[r²SCAN+D3(BJ)] monoclinic HfTiVS4Te2 (Cm, #8): average nearest-neighbor distance around Hf (CN = 3) = 2.423 angstrom, average nearest-neighbor distance around Ti (CN = 3) = 2.333 angstrom